First-principles data

r2SCAN predicts that hexagonal Ga5 Pt3 (P63/mmc) has a formation energy of -0.4 eV per atom. a search for other structures (HSE06, from learned potentials' guesses) gives MgBe3O4 (Pmn21) a height above the crystal of the lowest other structure that a search finds of -2 meV per atom.